Al3Ta in I4/mmm, Strukturbericht D0_22 | RPBE + defect scattering theory (remark: not checked against measurements; only the initial slope, as a whole at.% may add far less; spin-orbit coupling would change it) | vacancy resistivity per at.% of Al in excess of stoichiometry, dilute limit, for vacant Ta sites: 106 μΩ·cm
Al3Sc in Pm-3m | RPBE + defect scattering theory (remark: not checked against measurements) | vacancy resistivity per at.% of Al in excess of stoichiometry, dilute limit, for vacant Sc sites: 16.9 μΩ·cm
AlAu in P2_1/m, β = 92° | PBEsol + defect scattering theory (remark: not checked against measurements; this defect holds the excess only below a site fraction of about 1e-06 at 400 °C) | residual resistivity per at.% of Al excess, dilute limit, compensating defect an Au vacancy on the 2e Au site whose nearest neighbour is Al at 2.59 Å: 15.0 μΩ·cm
Al3Nb in I4/mmm, D022 structure | PBEsol + defect scattering theory (remark: not checked against measurements; only the initial slope, as a whole at.% may add far less) | vacancy resistivity per at.% of Al in excess of stoichiometry, dilute limit, for vacant Nb sites: 126 μΩ·cm
AlCu in C2/m, β = 125° | r²SCAN + defect scattering theory (remark: not checked against measurements; this defect holds the excess only below a site fraction of about 6e-04 at 400 °C) | residual resistivity per at.% of excess Al (dilute limit, with Cu vacancy as the compensating defect, at the 4i Cu site whose nearest neighbor is Al at 2.49 Å): 5.72 μΩ cm
Al5W in P6_322 | RPBE + defect scattering theory (remark: not checked against measurements; only the initial slope, as a whole at.% may add far less) | off-stoichiometry residual resistivity coefficient per at.% Al excess, for Al atoms occupying W sites at low defect concentration: 114 μΩ·cm
Al3Zr in I4/mmm, D0_23 structure | r²SCAN + defect scattering theory (remark: not checked against measurements) | vacancy resistivity per at.% of Al in excess of stoichiometry, dilute limit, for vacant Zr sites: 59.9 μΩ·cm
Al2Sc in Fd-3m | r²SCAN + defect scattering theory (remark: not checked against measurements) | off-stoichiometry residual resistivity coefficient per at.% Al excess, for Al atoms occupying Sc sites at low defect concentration: 17.1 μΩ·cm | off-stoichiometry residual resistivity coefficient per at.% Sc excess, for Sc atoms occupying Al sites at low defect concentration: 34.4 μΩ·cm
Al5Mo in R-3c | RPBE + defect scattering theory (remark: not checked against measurements) | off-stoichiometry residual resistivity coefficient per at.% Al excess, for Al atoms occupying Mo sites at low defect concentration: 68.7 μΩ·cm
Al3V in I4/mmm, Strukturbericht D0_22 | RPBE + defect scattering theory (remark: not checked against measurements; only the initial slope, as a whole at.% may add far less) | Δρ0 per at.% excess Al, V-vacancy-compensated, dilute limit: 159 μΩ·cm
Al3Hf in I4/mmm, D022 structure | PBEsol + defect scattering theory (remark: not checked against measurements; this defect holds the excess only above a site fraction of about 8e-07 at 400 °C) | off-stoichiometry residual resistivity coefficient per at.% Al excess, for Al atoms occupying Hf sites at low defect concentration: 27.2 μΩ·cm